Computed values

compound; symmetry; functional; remark; result
TaW3Al12; Immm; vdW-DF3-opt1; doubtful: it includes the strain energy of another functional's geometry; formation energy -0.15 eV/atom
K2TaNbO6; I4mm; r²SCAN; -; energy of mixing from KNbO3 and KTaO3 in the P4mm structure 2.522 meV/atom